Computed values

According to r²SCAN+U, NaAlCr4O8 in F-43m has a largest atom-resolved magnetic moment of 2.40 μB, a saturation magnetic polarisation J_s of 0.00 T and an energy change from FM to the most stable non-FM ordering of -33 meV per magnetic atom.
At the Meep, on r²SCAN level, KSbO3-type Bi3Os3O11 (gap: HSE06, wavelength: 248, period: 100, width: 30, height: 150) shows a WGP ER (λ = 248 nm) of 29.1 dB and a 248 nm transmittance as a wire-grid polarizer of 45 %.